DFT results

* the aqueous oxidation of the Si-Si bond of SiH3-SiH3 (a cluster model of silicon) by H2O2, 2 further explicit waters, etchant at 1 mol/L, multistep oxidation: ωB97M-V/C-PCM//B3LYP-D4 (remark: this method missed its lab check) ΔG(separated reactants → reactant complex) at 25 °C 33.3 kJ/mol, ΔG of TS1 for Si-O bond formation at 25 °C with respect to the separate reactants 127.4 kJ/mol, relative Gibbs energy of the intermediate (bond unbroken, 25 °C, separated reactants = 0) 121.4 kJ/mol, ΔG(TS2) vs. separated reactants (Si–O forming, Si–Si and O–O breaking, 25 °C) 121.4 kJ/mol, Gibbs free energy of the product complex relative to the separated reactants at 25 °C -478.0 kJ/mol
* amorphous Ga-Zn mixed oxide with a molar Ga-to-Zn ratio of 1:5, Ga atom (bonded to 4 O; 2.98 Å from the defect) (the higher in coupling of 2 such) at interstitial H (charge -1; as H on metal; nearest metals Zn at 1.6 Å, Zn at 1.7 Å, Zn at 2.7 Å, Zn at 2.9 Å and Zn at 3.0 Å): HSE06 on r²SCAN geometries (remark: such values missed their lab check; a learned potential made the glass; usually not the lowest form at this charge; includes a lasting rearrangement of the glass) gallium-71 quadrupolar coupling C_Q 11.9 MHz
* amorphous Si2N2O with 1.7 NH2, 3.4 OH and 3.4 NH per nm², etch step (*N)(*O)2Si(NH2) + HF(g) → (*N)(*O)SiF(NH2) + *OH (HF breaking the Si-O back bond, with a neighbouring group of the surface as the proton's relay), at the Si that starts bonded to O at 1.63, O at 1.64, N at 1.71 and N at 1.72 Å, whose 1.63 Å bond breaks, 1.18 nm² cell: r²SCAN+rVV10 (remark: its edge-sharing tetrahedra may be unusually reactive; one patch of a glass that a learned potential made; one site of one small amorphous model; the surface is metastable, as it has a lower form) change in surface-normal dipole per cell with products adsorbed vs. the pre-reaction surface (outward positive) 0.01 e Å
* Bi-doped Σ5 (001) twist grain boundary in fcc Cu, most stable site, solute coverage of 1 atom per 0.64 nm²: r2SCAN shortest Bi–Cu interatomic distance involving the solute 2.73 Å, atoms-in-molecules (AIM) charge of the Bi solute atom 0.16 e, Voronoi polyhedral volume of the Bi solute atom 15.1 Å^3